The (10-10) surface of Rh2Co (space group P-3m1) (6.8 Å thick) was studied in PET-OMat-S (machine-learned potential), where its surface energy equals 2.29 J/m^2.
The (11-20) surface of SrCuAs (space group P-6m2) (8.3 Å thick) was studied in GGA-PBEsol, where its surface energy equals 0.96 J/m^2.
The (10-10) surface of SrMgAl4 (space group P6/mmm) (16.1 Å thick) was studied in HSEsol (remark: doubtful: it includes the strain energy of another functional's geometry), where its surface energy equals 1.15 J/m^2.
The (110) surface of thortveitite-type scandium pyrogermanate (10.3 Å thick) was studied in r2SCAN+D3(BJ)-ATM (remark: doubtful: it includes the strain energy of another functional's geometry), where its surface energy equals 1.09 J/m^2.
The (11-20) surface of Pt4Cu3Al3 (space group P3m1) (4.2 Å thick) was studied in GGA-PBEsol, where its surface energy equals 1.53 J/m^2.
The (110) surface of Zr4NO (space group I41md) (10.7 Å thick) was studied in GGA-PBEsol, where its surface energy equals 2.54 J/m^2.
The (110) surface of potassium hexafluoronickelate(IV) (space group Fm-3m) (8.6 Å thick) was studied in GGA-PBEsol, where its surface energy equals 0.20 J/m^2.
The (11-20) surface of Ti3AgTe6 (space group R-3) (13.1 Å thick) was studied in GGA-PBEsol, where its surface energy equals 0.48 J/m^2.
Within MACE-MPA-0 (machine-learned potential), the (110) surface of SnTe3 (space group P4/mmm) (12.6 Å thick) is found to have a surface energy of 0.14 J/m^2.
Within r²SCAN, the (100) surface of Ag8In2Sn (space group C2/m) (14.3 Å thick) is found to have a surface energy of 0.89 J/m^2.
The (100) surface of Ag2CuSbSe4 (space group I-42m) (14.3 Å film) was studied in r²SCAN, where its surface energy equals 0.47 J/m^2.
The (010) surface of AgCu2AuSn2 (space group Cmcm) (18.9 Å thick) was studied in HISS (remark: doubtful: it includes the strain energy of another functional's geometry), where its surface energy equals 0.64 J/m^2.